Calculated properties

According to ωB97M-V/SMD//B3LYP-D4, water attack on cluster-modeled SiGe (SiH2(GeH3)-GeH3) with Si-Ge bond rupture in aqueous solution (neat H₂O, associative path, 6 added explicit H₂O) (remark: this method missed its lab check) has a free energy of the pre-reaction complex with respect to the isolated reactants at 25 °C of 23.0 kJ mol⁻¹, a Gibbs free energy at 25 °C of adduct intermediate Int1 referenced to the infinitely separated reactants of 96.0 kJ mol⁻¹, a ΔG‡(TS2) with respect to the separated reactants for Si–Ge bond scission at 25 °C of 102.1 kJ mol⁻¹, a ΔG(IM2) relative to isolated reactants (bond cleaved, new group on central atom, T = 25 °C) of 95.3 kJ mol⁻¹ and a relative Gibbs energy of the post-reaction complex (25 °C, separated reactants as zero) of -30.8 kJ mol⁻¹.
According to PBE0-D3(BJ)/SMD//B3LYP-D4, the aqueous oxidation of the Si-Sb bond of SiH2(OH)-SbH2 (a cluster model of antimony-doped silicon) by H2SO5 (3 extra waters included explicitly, relative to the preassociated etchant at 1 M, single-step oxidation path) (remark: this method missed its lab check) has a free energy of the pre-reaction complex with respect to the isolated reactants at 25 °C of 10.7 kJ mol⁻¹, a relative Gibbs energy of the TS referenced to separated reactants (Si-O forms, Sb-O forms, Si-Sb breaks, O-O breaks, 2 H transfers, 25 °C) of 61.9 kJ mol⁻¹ and a relative Gibbs energy of the post-reaction complex (25 °C, separated reactants as zero) of -416.7 kJ mol⁻¹.
At the DLPNO-CCSD(T)/CBS//B3LYP-D4 plus ωB97M-V/SMD solvation level, the aqueous cleavage of the Si-N bond of SiF3-N(SiH3)2 (a cluster model of silicon nitride) by acid hydrolysis with H3O⁺ (no further explicit waters, etchant at 1 mol/L, associative path) (remark: this method missed its lab check; with so few waters the separated reactants lie too high, so the etchant seems too reactive) shows a free energy of the pre-reaction complex with respect to the isolated reactants at 25 °C of 32.3 kJ mol⁻¹, a Gibbs free energy of the first transition state (Si-O bond formation) relative to the separated reactants at 25 °C of 52.7 kJ mol⁻¹, a free energy of the adduct intermediate relative to the isolated reactants at 25 °C of 21.6 kJ mol⁻¹, a ΔG(separated reactants → TS2) for Si–N bond cleavage with transfer of hydrogen at 25 °C of 96.0 kJ mol⁻¹ and a relative Gibbs energy of the post-reaction complex (25 °C, separated reactants as zero) of -45.4 kJ mol⁻¹.
At the r2SCAN-D4/SMD//B3LYP-D4 level, the Ga-O bond-breaking step in the aqueous H3PO4 etching of In, Ga, Zn or Sn oxide (e.g. IGZO or ITO, modeled by the Ga(OH)2(H2O)-OIn(OH)2(H2O) cluster) (with 3 extra explicit water molecules and 1 M etchant, route where the new group first attaches to the metal) (remark: this method missed its lab check; includes the metal's uptake of water; the metal may hold too few waters; forms with a further bridge, which can be much lower, were left out) shows a free energy of the pre-reaction complex with respect to the isolated reactants at 25 °C of -92.6 kJ mol⁻¹, a free energy of TS1 (Ga–O formation with H transfer) relative to the isolated reactants at 25 °C of -86.2 kJ mol⁻¹, a Gibbs energy with respect to the infinitely separated reactants of the intermediate with the bond intact and a new group other than water coordinated to the metal at 25 °C of -103.3 kJ mol⁻¹, a ΔG‡(TS2) with respect to the separated reactants for Ga–O bond scission at 25 °C of -59.8 kJ mol⁻¹ and a relative Gibbs energy of the post-reaction complex (25 °C, separated reactants as zero) of -91.7 kJ mol⁻¹.
At the r2SCAN-D4/SMD//B3LYP-D4 level, F⁻-mediated Si–Si scission of Si(OH)3-Si(SiH3)(GeH3)2 (a cluster representing SiGe) in aqueous medium (plus 3 explicit H2O, etchant conc. 1 M, proceeding associatively) (remark: this method missed its lab check) shows a free energy of the pre-reaction complex with respect to the isolated reactants at 25 °C of 5.3 kJ mol⁻¹, a Gibbs free energy of the first transition state (Si-F bond formation) relative to the separated reactants at 25 °C of 36.6 kJ mol⁻¹, a Gibbs free energy at 25 °C of adduct intermediate Int1 referenced to the infinitely separated reactants of 22.5 kJ mol⁻¹, a Gibbs free energy of TS2 (Si–Si bond cleavage) relative to the separated reactants at 25 °C of 26.2 kJ mol⁻¹, a ΔG(IM2) relative to isolated reactants (bond cleaved, new group on central atom, T = 25 °C) of -15.2 kJ mol⁻¹ and a Gibbs free energy of TS3 (H transfer) relative to the separated reactants at 25 °C of -5.9 kJ mol⁻¹.
At the ωB97M-V/SMD//B3LYP-D4 level, aqueous F⁻ attack on the Si-H bond of SiH2(SiH3)-H, a cluster model of silicon, in the presence of NH4⁺ (3 extra explicit H2O, [preassociated etchant] = 1 M, associative mechanism) (remark: this method missed its lab check) shows a free energy of the pre-reaction complex with respect to the isolated reactants at 25 °C of 30.4 kJ mol⁻¹, a Gibbs free energy of the first transition state (Si-F bond formation) relative to the separated reactants at 25 °C of 63.1 kJ mol⁻¹, a free energy of the adduct intermediate relative to the isolated reactants at 25 °C of 60.1 kJ mol⁻¹, a relative Gibbs energy of TS2 (Si-H cleavage and H transfer, 25 °C, separated reactants = 0) of 92.1 kJ mol⁻¹ and a relative Gibbs energy of the post-reaction complex (25 °C, separated reactants as zero) of -19.6 kJ mol⁻¹.
At the PBE0-D3(BJ)/SMD//B3LYP-D4 level, the aqueous cleavage of the Si-O bond of Si(OH)3-OPO(OH)2 (a cluster model of phosphosilicate glass) by HF with HCl (3 further explicit waters, etchant at 1 mol/L, its parts already together, associative path) (remark: this method missed its lab check) shows a free energy of the pre-reaction complex with respect to the isolated reactants at 25 °C of -20.5 kJ mol⁻¹, a free energy of TS1 (Si–F formation with H transfer) relative to the isolated reactants at 25 °C of 26.4 kJ mol⁻¹, a free energy of the adduct intermediate relative to the isolated reactants at 25 °C of -23.3 kJ mol⁻¹, a ΔG‡(TS2) with respect to the separated reactants for Si–O bond scission at 25 °C of -5.6 kJ mol⁻¹ and a relative Gibbs energy of the post-reaction complex (25 °C, separated reactants as zero) of -35.6 kJ mol⁻¹.
According to LC-ωPBE-D3(BJ)/SMD//B3LYP-D4, the aqueous cleavage of the Si-Br bond of Si(SiH3)3-Br (a cluster model of silicon after a halogen's etch) by HF2⁻ (2 further explicit waters, etchant at 1 mol/L, associative path) (remark: this method missed its lab check) has a free energy of the pre-reaction complex with respect to the isolated reactants at 25 °C of 17.9 kJ mol⁻¹, a free energy of the adduct intermediate relative to the isolated reactants at 25 °C of -9.9 kJ mol⁻¹ and a relative Gibbs energy of the post-reaction complex (25 °C, separated reactants as zero) of -23.5 kJ mol⁻¹.
According to r2SCAN-D4/SMD//B3LYP-D4, the aqueous cleavage of the Si-N bond of Si(SiH3)2(NH2)-NHSiH3 (a cluster model of silicon-rich nitride) by HF with H3O⁺ (3 further explicit waters, etchant at 1 mol/L, its parts already together, associative path) (remark: this method missed its lab check) has a free energy of the pre-reaction complex with respect to the isolated reactants at 25 °C of -20.7 kJ mol⁻¹, a Gibbs energy change at 25 °C on going from the separated reactants to transition state 1 (Si-F formation accompanied by 2 H transfers) of -9.8 kJ mol⁻¹, a Gibbs free energy at 25 °C of adduct intermediate Int1 referenced to the infinitely separated reactants of -42.9 kJ mol⁻¹, a ΔG‡(TS2, H transfer) measured from the separated reactants at 25 °C of -41.6 kJ mol⁻¹, a relative free energy at 25 °C of the adduct formed as the second intermediate, with the sum of the isolated reactants set to zero of -46.5 kJ mol⁻¹ and a relative Gibbs energy of the post-reaction complex (25 °C, separated reactants as zero) of -90.4 kJ mol⁻¹.
According to ωB97M-V/C-PCM//B3LYP-D4, the cleavage of the Ge–Si bond by aqueous HF2⁻ in the GeH2F-SiH3 cluster model of SiGe (plus 3 explicit H2O, etchant conc. 1 M, proceeding associatively) (remark: this method missed its lab check) has a free energy of the pre-reaction complex with respect to the isolated reactants at 25 °C of 16.0 kJ mol⁻¹, a Gibbs free energy at 25 °C of adduct intermediate Int1 referenced to the infinitely separated reactants of 15.8 kJ mol⁻¹, a ΔG(IM2) relative to isolated reactants (bond cleaved, new group on central atom, T = 25 °C) of 154.6 kJ mol⁻¹ and a relative Gibbs energy of the post-reaction complex (25 °C, separated reactants as zero) of -16.5 kJ mol⁻¹.
At the DLPNO-CCSD(T)/CBS//B3LYP-D4 plus ωB97M-V/SMD solvation level, aqueous-phase Si–N bond breaking by H3PO4 in silicon nitride modeled by the SiF3-N(SiH3)2 cluster (1 M etchant, no further explicit water, associative path) (remark: this method missed its lab check) shows a free energy of the pre-reaction complex with respect to the isolated reactants at 25 °C of 33.1 kJ mol⁻¹, a Gibbs free energy of the first transition state (Si-O bond formation) relative to the separated reactants at 25 °C of 38.7 kJ mol⁻¹, a Gibbs free energy at 25 °C of adduct intermediate Int1 referenced to the infinitely separated reactants of 32.0 kJ mol⁻¹, a ΔG‡(TS2, H transfer) measured from the separated reactants at 25 °C of 54.0 kJ mol⁻¹, a relative free energy at 25 °C of the adduct formed as the second intermediate, with the sum of the isolated reactants set to zero of 20.2 kJ mol⁻¹ and a ΔG(separated reactants → Si-N cleavage TS3) at 25 °C of 32.2 kJ mol⁻¹.
At the PBE0-D3(BJ)/SMD//B3LYP-D4 level, the Si–H bond-breaking reaction of the model silicon cluster Si(SiH3)(OH)2-H with NH2O⁻ in water (plus 3 explicit H2O, etchant conc. 1 M, proceeding associatively) (remark: this method missed its lab check) shows a free energy of the pre-reaction complex with respect to the isolated reactants at 25 °C of -30.3 kJ mol⁻¹, a free energy of TS1 (Si–O formation with H transfer) relative to the isolated reactants at 25 °C of 3.4 kJ mol⁻¹, a Gibbs free energy at 25 °C of adduct intermediate Int1 referenced to the infinitely separated reactants of -7.2 kJ mol⁻¹, a ΔG‡(TS2) with respect to the separated reactants for Si–H bond scission at 25 °C of 37.2 kJ mol⁻¹, a ΔG(IM2) relative to isolated reactants (bond cleaved, new group on central atom, T = 25 °C) of 3.5 kJ mol⁻¹ and a Gibbs free energy of TS3 (H transfer) relative to the separated reactants at 25 °C of 6.7 kJ mol⁻¹.
At the r2SCAN-D4/SMD//B3LYP-D4 level, the aqueous etch step in which water, assisted by NH3, cleaves the Si-Si bond of the Si cluster model SiH2F-SiH3 (plus 3 explicit H2O, etchant conc. 1 M, proceeding associatively) (remark: this method missed its lab check) shows a free energy of the pre-reaction complex with respect to the isolated reactants at 25 °C of 26.5 kJ mol⁻¹, a Gibbs energy change at 25 °C on going from the separated reactants to transition state 1 (Si-O formation accompanied by 2 H transfers) of 28.4 kJ mol⁻¹, a Gibbs free energy at 25 °C of adduct intermediate Int1 referenced to the infinitely separated reactants of 12.1 kJ mol⁻¹, a Gibbs free energy of TS2 (Si–Si bond cleavage) relative to the separated reactants at 25 °C of 36.7 kJ mol⁻¹, a ΔG(IM2) relative to isolated reactants (bond cleaved, new group on central atom, T = 25 °C) of 20.8 kJ mol⁻¹ and a relative Gibbs energy of the post-reaction complex (25 °C, separated reactants as zero) of -99.4 kJ mol⁻¹.
At the LC-ωPBE-D3(BJ)/SMD//B3LYP-D4 level, F⁻-mediated Si–Si scission of Si(OH)3-Si(GeH3)3 (a cluster representing SiGe) in aqueous medium (plus 3 explicit H2O, etchant conc. 1 M, proceeding associatively) (remark: this method missed its lab check) shows a free energy of the pre-reaction complex with respect to the isolated reactants at 25 °C of 19.3 kJ mol⁻¹, a Gibbs free energy of the first transition state (Si-F bond formation) relative to the separated reactants at 25 °C of 51.8 kJ mol⁻¹, a Gibbs free energy at 25 °C of adduct intermediate Int1 referenced to the infinitely separated reactants of 30.6 kJ mol⁻¹, a Gibbs free energy of TS2 (Si–Si bond cleavage) relative to the separated reactants at 25 °C of 56.1 kJ mol⁻¹, a ΔG(IM2) relative to isolated reactants (bond cleaved, new group on central atom, T = 25 °C) of 27.9 kJ mol⁻¹ and a Gibbs free energy of TS3 (H transfer) relative to the separated reactants at 25 °C of 35.0 kJ mol⁻¹.
At the ωB97M-V/SMD//B3LYP-D4 level, the hydrolytic splitting of the Ge–Ge bond of the Ge model cluster GeH(GeH3)(OH)-GeH3 in water with the help of H3PO4 (3 extra explicit H2O, [etchant] = 1 M, direct route, no adduct) (remark: this method missed its lab check) shows a free energy of the pre-reaction complex with respect to the isolated reactants at 25 °C of 23.5 kJ mol⁻¹, a ΔG‡ relative to separated reactants at 25 °C (TS1: Ge–O forming, Ge–Ge breaking, H transfer) of 149.3 kJ mol⁻¹, a Gibbs free energy of the intermediate (bond cleaved, new group on the central atom) relative to the separated reactants at 25 °C of 144.0 kJ mol⁻¹ and a relative Gibbs energy of the post-reaction complex (25 °C, separated reactants as zero) of 14.2 kJ mol⁻¹.
According to PBE0-D3(BJ)/SMD//B3LYP-D4, the aqueous oxidation of the Si-Si bond of SiF3-SiH3 (a cluster model of silicon) by ClO⁻ (3 further explicit waters, etchant at 1 mol/L, multistep oxidation) (remark: this method missed its lab check) has a free energy of the pre-reaction complex with respect to the isolated reactants at 25 °C of 42.1 kJ mol⁻¹, a free energy of the adduct intermediate relative to the isolated reactants at 25 °C of -19.7 kJ mol⁻¹, a Gibbs energy of the second transition state relative to the separated reactants (2 Si-O bonds form, Si-Si breaks, O-Cl breaks and 2 H transfers, 25 °C) of 37.6 kJ/mol and a relative Gibbs energy of the post-reaction complex (25 °C, separated reactants as zero) of -482.2 kJ mol⁻¹.
At the LC-ωPBE-D3(BJ)/SMD//B3LYP-D4 level, the cleavage of the Mo–O bond by aqueous OH⁻ in the MoO2(OH)-OMoO2OH cluster model of MoO3 (extra explicit H2O: 6, etchant: 1 mol/L, reaction type: hydrolysis) (remark: this method missed its lab check; includes the metal's uptake of water; the metal may hold too few waters; forms with a further bridge, which can be much lower, were left out) shows a free energy of the pre-reaction complex with respect to the isolated reactants at 25 °C of -96.9 kJ mol⁻¹, a ΔG‡ (Mo–O cleavage, 25 °C, vs. separated reactants) of -60.6 kJ mol⁻¹ and a relative Gibbs energy of the post-reaction complex (25 °C, separated reactants as zero) of -79.1 kJ mol⁻¹.
At the ωB97M-V/SMD//B3LYP-D4 level, the aqueous cleavage of the Ti-N bond of Ti(OOH)(OH)2-NHTi(OH)3 (a cluster model of titanium nitride in peroxide) by water (3 further explicit waters, in pure water, hydrolysis) (remark: this method missed its lab check; includes the metal's uptake of water; the metal may hold too few waters; forms with a further bridge, which can be much lower, were left out) shows a free energy of the pre-reaction complex with respect to the isolated reactants at 25 °C of -17.8 kJ mol⁻¹, a ΔG(TS) relative to separated reactants (Ti–N bond breaking, H transfer, 25 °C) of 8.6 kJ mol⁻¹ and a relative Gibbs energy of the post-reaction complex (25 °C, separated reactants as zero) of -91.9 kJ mol⁻¹.
At the PBE0-D3(BJ)/SMD//B3LYP-D4 level, the aqueous cleavage of the Si-C bond of Si(OH)F2-CH2SiH3 (a cluster model of SiC or SiCO) by OH⁻ with N(CH3)4⁺ (3 extra explicit H2O, [preassociated etchant] = 1 M, associative mechanism) (remark: this method missed its lab check) shows a free energy of the pre-reaction complex with respect to the isolated reactants at 25 °C of -32.8 kJ mol⁻¹, a Gibbs energy change at 25 °C on going from the separated reactants to transition state 1 (Si-O formation accompanied by 2 H transfers) of 25.8 kJ mol⁻¹, a free energy of the adduct intermediate relative to the isolated reactants at 25 °C of -33.5 kJ mol⁻¹, a Gibbs free energy of TS2 (Si–C bond cleavage with H transfer) relative to the separated reactants at 25 °C of 86.3 kJ mol⁻¹ and a relative Gibbs energy of the post-reaction complex (25 °C, separated reactants as zero) of -122.3 kJ mol⁻¹.
At the ωB97M-V/SMD//B3LYP-D4 level, the aqueous cleavage of the Si-O bond of Si(OSiH3)F2-OSiH3 (a cluster model of SiO2) by water (2 further explicit waters, in pure water, associative path) (remark: this method missed its lab check) shows a free energy of the pre-reaction complex with respect to the isolated reactants at 25 °C of 26.9 kJ mol⁻¹, a Gibbs free energy of the first transition state (Si-O bond formation) relative to the separated reactants at 25 °C of 40.6 kJ mol⁻¹, a Gibbs free energy at 25 °C of adduct intermediate Int1 referenced to the infinitely separated reactants of 24.2 kJ mol⁻¹, a ΔG‡(TS2, H transfer) measured from the separated reactants at 25 °C of 59.1 kJ mol⁻¹, a relative free energy at 25 °C of the adduct formed as the second intermediate, with the sum of the isolated reactants set to zero of 38.2 kJ mol⁻¹ and a Gibbs free energy of the third intermediate (adduct) relative to the separated reactants at 25 °C of 45.8 kJ mol⁻¹.
According to r2SCAN-D4/SMD//B3LYP-D4, Si–N bond cleavage by aqueous NH2O⁻ in the silicon nitride cluster model Si(NHSiH3)3-NH2 (plus 3 explicit H2O, etchant conc. 1 M, proceeding associatively) (remark: this method missed its lab check) has a free energy of the pre-reaction complex with respect to the isolated reactants at 25 °C of 6.2 kJ mol⁻¹, a free energy of TS1 (Si–O formation with H transfer) relative to the isolated reactants at 25 °C of 55.0 kJ mol⁻¹, a Gibbs free energy at 25 °C of adduct intermediate Int1 referenced to the infinitely separated reactants of 25.6 kJ mol⁻¹, a ΔG‡(TS2, H transfer) measured from the separated reactants at 25 °C of 28.8 kJ mol⁻¹ and a relative free energy at 25 °C of the adduct formed as the second intermediate, with the sum of the isolated reactants set to zero of -1.3 kJ mol⁻¹.
At the LC-ωPBE-D3(BJ)/SMD//B3LYP-D4 level, rupture of the Ti–O bond of Ti(OH)3-OTi(OH)3 (a molecular model of TiO2) on attack by acetic acid in water (with 3 extra explicit water molecules and 1 M etchant, route where the new group first attaches to the metal) (remark: this method missed its lab check; includes the metal's uptake of water; the metal may hold too few waters; forms with a further bridge, which can be much lower, were left out) shows a free energy of the pre-reaction complex with respect to the isolated reactants at 25 °C of 0.9 kJ mol⁻¹, a Gibbs free energy of the first transition state (Ti-O bond formation) relative to the separated reactants at 25 °C of 7.9 kJ mol⁻¹, a ΔG for forming the first intermediate, with the bond unbroken and a new non-water ligand on the metal, from the separate reactants at 25 °C of -10.6 kJ mol⁻¹, a ΔG‡(TS2, H transfer) measured from the separated reactants at 25 °C of 5.5 kJ mol⁻¹, a free energy of intermediate 2, with the bond unbroken and a new non-aqua ligand on the metal centre, relative to the isolated reactants at 25 °C of 1.6 kJ mol⁻¹ and a relative Gibbs energy of the post-reaction complex (25 °C, separated reactants as zero) of 23.3 kJ mol⁻¹.
At the ωB97M-V/SMD//B3LYP-D4 level, the reaction of SiH(OH)2-H with F⁻ in water that breaks the Si–H bond (plus 3 explicit H2O, etchant conc. 1 M, proceeding associatively) (remark: this method missed its lab check) shows a free energy of the pre-reaction complex with respect to the isolated reactants at 25 °C of 17.4 kJ mol⁻¹, a Gibbs free energy of the first transition state (Si-F bond formation) relative to the separated reactants at 25 °C of 44.4 kJ mol⁻¹, a Gibbs free energy at 25 °C of adduct intermediate Int1 referenced to the infinitely separated reactants of 29.2 kJ mol⁻¹, a ΔG‡(TS2) with respect to the separated reactants for Si–H bond scission at 25 °C of 73.9 kJ mol⁻¹, a ΔG(IM2) relative to isolated reactants (bond cleaved, new group on central atom, T = 25 °C) of 50.9 kJ mol⁻¹ and a relative Gibbs energy of the post-reaction complex (25 °C, separated reactants as zero) of -62.4 kJ mol⁻¹.
According to r2SCAN-D4/SMD//B3LYP-D4, the aqueous cleavage of the Si-N bond of SiF3-N(SiH3)2 (a cluster model of silicon nitride) by water (1 further explicit water, in pure water, associative path) (remark: this method missed its lab check) has a free energy of the pre-reaction complex with respect to the isolated reactants at 25 °C of 23.1 kJ mol⁻¹, a Gibbs free energy at 25 °C of adduct intermediate Int1 referenced to the infinitely separated reactants of 13.3 kJ mol⁻¹, a Gibbs free energy of TS2 (2 H transfers) relative to the separated reactants at 25 °C of 52.0 kJ mol⁻¹, a relative free energy at 25 °C of the adduct formed as the second intermediate, with the sum of the isolated reactants set to zero of -0.8 kJ mol⁻¹, a ΔG(separated reactants → Si-N cleavage TS3) at 25 °C of 4.4 kJ mol⁻¹ and a relative Gibbs energy of the post-reaction complex (25 °C, separated reactants as zero) of -17.8 kJ mol⁻¹.
At the PBE0-D3(BJ)/SMD//B3LYP-D4 level, H3O⁺-assisted hydrolysis of Si(OH)3–CH3 (a cluster mimicking low-k organosilica) at the Si–C bond in water (no extra explicit waters, [etchant] = 1 mol/L, direct path with no adduct formed) (remark: this method missed its lab check; a structure keeps a stray imaginary mode; with so few waters the separated reactants lie too high, so the etchant seems too reactive) shows a free energy of the pre-reaction complex with respect to the isolated reactants at 25 °C of -13.2 kJ mol⁻¹.
At the r2SCAN-D4/SMD//B3LYP-D4 level, Ge-Si bond oxidation in an aqueous medium with H2SO5 as the oxidizing agent (SiGe represented by a GeH(SiH3)2-SiH3 cluster) (3 extra waters included explicitly, relative to the preassociated etchant at 1 M, single-step oxidation path) (remark: this method missed its lab check) shows a free energy of the pre-reaction complex with respect to the isolated reactants at 25 °C of 40.0 kJ mol⁻¹, a Gibbs free energy of activation from the separated reactants, Ge–O and Si–O forming, Ge–Si and O–O breaking, H transferred, T = 25 °C of 74.9 kJ mol⁻¹ and a relative Gibbs energy of the post-reaction complex (25 °C, separated reactants as zero) of -392.4 kJ mol⁻¹.
According to ωB97M-V/C-PCM//B3LYP-D4, hydrolytic Si–O bond cleavage in the titanium silicate cluster Si(OH)3-OTi(OH)3 with aqueous H3O⁺ as the acid (plus 3 explicit H2O, etchant conc. 1 M, proceeding associatively) (remark: this method missed its lab check; includes the metal's uptake of water; the metal may hold too few waters; forms with a further bridge, which can be much lower, were left out) has a free energy of the pre-reaction complex with respect to the isolated reactants at 25 °C of -14.8 kJ mol⁻¹, a free energy of TS1 (Si–O formation with H transfer) relative to the isolated reactants at 25 °C of 37.8 kJ mol⁻¹, a free energy of the adduct intermediate relative to the isolated reactants at 25 °C of 34.9 kJ mol⁻¹, a ΔG‡(TS2) with respect to the separated reactants for Si–O bond scission at 25 °C of 35.8 kJ mol⁻¹ and a relative Gibbs energy of the post-reaction complex (25 °C, separated reactants as zero) of 7.2 kJ mol⁻¹.
According to PBE0-D3(BJ)/SMD//B3LYP-D4, aqueous-phase scission of the silicon–oxygen bond in Si(OSiH3)(OH)2-OSiH3 (a molecular model for SiO2) by H3PO4 (cluster-continuum, 1 added explicit waters, etchant at 1 M, addition–elimination via an adduct) (remark: this method missed its lab check) has a free energy of the pre-reaction complex with respect to the isolated reactants at 25 °C of 9.9 kJ mol⁻¹, a Gibbs free energy of the first transition state (Si-O bond formation) relative to the separated reactants at 25 °C of 47.5 kJ mol⁻¹, a Gibbs free energy at 25 °C of adduct intermediate Int1 referenced to the infinitely separated reactants of 39.6 kJ mol⁻¹, a ΔG‡(TS2, H transfer) measured from the separated reactants at 25 °C of 76.0 kJ mol⁻¹, a relative free energy at 25 °C of the adduct formed as the second intermediate, with the sum of the isolated reactants set to zero of 61.4 kJ mol⁻¹ and a ΔG(separated reactants → Si-O cleavage TS3) at 25 °C of 63.2 kJ mol⁻¹.
At the ωB97M-V/SMD//B3LYP-D4 level, aqueous-phase scission of the silicon–oxygen bond in SiF3-OSiH3 (a molecular model for SiO2) by HF (cluster-continuum, 1 added explicit waters, etchant at 1 M, addition–elimination via an adduct) (remark: this method missed its lab check) shows a free energy of the pre-reaction complex with respect to the isolated reactants at 25 °C of 19.9 kJ mol⁻¹, a free energy of TS1 (Si–F formation with H transfer) relative to the isolated reactants at 25 °C of 32.1 kJ mol⁻¹, a Gibbs free energy at 25 °C of adduct intermediate Int1 referenced to the infinitely separated reactants of 28.2 kJ mol⁻¹, a ΔG‡(TS2, H transfer) measured from the separated reactants at 25 °C of 58.4 kJ mol⁻¹ and a relative Gibbs energy of the post-reaction complex (25 °C, separated reactants as zero) of 20.6 kJ mol⁻¹.
At the LC-ωPBE-D3(BJ)/SMD//B3LYP-D4 level, the aqueous oxidation of the Ge-Ge bond of Ge(OGeH3)(GeH3)2-GeH3 (a cluster model of germanium under its native oxide) by HO2⁻ (3 additional explicit water molecules, 1 M etchant, stepwise oxidation) (remark: this method missed its lab check) shows a free energy of the pre-reaction complex with respect to the isolated reactants at 25 °C of 15.3 kJ mol⁻¹, a free energy of the adduct intermediate relative to the isolated reactants at 25 °C of 17.1 kJ mol⁻¹, a free energy of the second transition state (formation of the Ge-O bond with cleavage of the Ge-Ge and O-O bonds) with respect to the isolated reactants at 25 °C of 106.2 kJ mol⁻¹ and a relative Gibbs energy of the post-reaction complex (25 °C, separated reactants as zero) of -343.3 kJ mol⁻¹.
At the ωB97M-V/C-PCM//B3LYP-D4 level, the cleavage of the Al–N bond by aqueous OH⁻ in the Al(OH)2(H2O)-NH2 cluster model of AlN (extra explicit H2O: 3, etchant: 1 mol/L, reaction type: hydrolysis) (remark: this method missed its lab check; includes the metal's uptake of water; the metal may hold too few waters) shows a free energy of the pre-reaction complex with respect to the isolated reactants at 25 °C of -21.1 kJ mol⁻¹, a ΔG‡ (Al–N cleavage, 25 °C, vs. separated reactants) of -24.6 kJ mol⁻¹ and a relative Gibbs energy of the post-reaction complex (25 °C, separated reactants as zero) of -42.0 kJ mol⁻¹.
At the PBE0-D3(BJ)/SMD//B3LYP-D4 level, oxidation by aqueous peracetic acid (PAA) of the Si-H bond in silicon modeled as a SiH(SiH3)F-H cluster (3 additional explicit water molecules, 1 M etchant, stepwise oxidation) (remark: this method missed its lab check) shows a free energy of the pre-reaction complex with respect to the isolated reactants at 25 °C of 23.3 kJ mol⁻¹, a free energy of TS1 (Si–O formation with H transfer) relative to the isolated reactants at 25 °C of 35.5 kJ mol⁻¹, a free energy of the adduct intermediate relative to the isolated reactants at 25 °C of 34.0 kJ mol⁻¹, a ΔG‡ of TS2 for H transfer with O–H formation, Si–H cleavage and O–O cleavage at 25 °C, measured from the separated reactants of 69.5 kJ mol⁻¹ and a relative Gibbs energy of the post-reaction complex (25 °C, separated reactants as zero) of -418.0 kJ mol⁻¹.